Calculated properties

crystal & system & theory & remark & ΔE$_{seg}$, most stable site, referenced to the like site in bulk CuAl$_{2}$ (negative for binding) [eV] \\
\hline
Ta substituting for Cu at the Σ5 (310)[001] symmetric tilt grain boundary in θ-CuAl2 & 1.1 solute atoms per nm² & r2SCAN meta-GGA & not checked against measurements; may include another fault beside the boundary; a lower, rearranged form isn't counted & -0.64 \\